Computed values

MgYCu2Si2 [No. 164]
functional: vdW-DF-C09
calculated bandgap energy: 0.00 eV

SnGe2N4 [No. 74]
functional: DFT-HSE06
calculated bandgap energy: 2.03 eV